First-principles data

With PBEsol, we obtain for tetragonal InAlSn2 (P4/mmm) a formation energy of 0.06 eV atom⁻¹. With SOGGA, we obtain for tetragonal Ni3Sn (I4/mmm) a DOS near EF (about ±0.2 eV) of 0.634 states/eV per atom and a ⟨vF⟩ of 3.992 10⁵ m/s. Calculations on tetragonal Ru2Pt (I4/mmm) with r²SCAN+rVV10 yield a mean atomic volume of 14.0 A^3/atom. With HSE06, we obtain for orthorhombic Li2CdCl2Br2 (Cmmm) a formation energy of -1.52 eV atom⁻¹.